Simulation summary

* KAuCd₃ intermetallic (Cmcm): r2SCAN meta-GGA volume per atom 26.9 Å3/atom
* ThHf4C5 (R-3m): r2SCAN meta-GGA volume per atom 13.7 Å3/atom
* Mg₂MnPd₅ intermetallic (Pbam): r2SCAN meta-GGA volume per atom 15.2 Å3/atom
* Sc2Ni6Si (C2/m): r2SCAN meta-GGA volume per atom 12.8 Å3/atom